formula & space group & functional & L* & CIELAB a* (+ red, − green) & CIELAB yellow-blue coordinate b* & C* value in CIELAB color space \\
\hline
La2Ag3Zn4Ga & P-4m2 & r²SCAN & 82 & -1 & 6 & 6 \\
Ir2AgSn4 & R-3m & r²SCAN & 76 & -1 & 1 & 2 \\
Au5Sn7 & C2/m & r²SCAN & 91 & 0.00 & 1 & 1 \\
HfTaFeCo & F-43m & r²SCAN & 77 & 0.00 & 1 & 1 \\
HfZr3Bi2As2 & P3m1 & r²SCAN & 73 & 3 & -4 & 5 \\
Ti3Mn2Ga3 & P-62m & r²SCAN & 78 & 2 & 3 & 4 \\
CuAg3Zn12 & P4/mmm & r²SCAN & 91 & 0.00 & 0.00 & 0.00 \\
VMnRh4Ga2 & P4/mmm & r²SCAN & 78 & -1 & 4 & 4 \\
Co4Al5Si & C2/m & r²SCAN & 73 & 1 & 19 & 19 \\
Ni7GaAs2Te2 & I4/mmm & r²SCAN & 84 & 0.00 & 5 & 5 \\
YScNiIr & F-43m & r²SCAN & 69 & 9 & 7 & 11 \\
ScMgRu & Cmcm & r²SCAN & 76 & 1 & 0.00 & 1 \\